First-principles data

Calculations on L12-ordered CoNi3 with DFT (PBEsol) yield a theoretical density of 9.400 g cm⁻³, a ⟨d_NN⟩ of 2.448 Å, a unit-cell edge length a of 3.463 Å and a shortest distance between nickel and a neighbouring atom of 2.448 Å. Calculations on W2TeO9 (space group Cmmm, no. 65) (at 2.5 GPa) with HSE06@PBE yield a calculated lowest direct band-gap energy E_dir of 3.090 eV.